Calculated properties

SiH3SiHSiH3 adsorbed on Si-terminated Mo3Si(110) precovered with 5.9 I per nm², 1.35 nm² cell; optB88-vdW//rev-vdW-DF2 (remark: the same calculation in rev-vdW-DF2 missed its lab check on clean surfaces; an adsorbate has partly split); formation energy (against SiH4(g) and H2(g)) 0.69 eV; change in adsorption energy from the clean surface (positive if weaker) 2.52 eV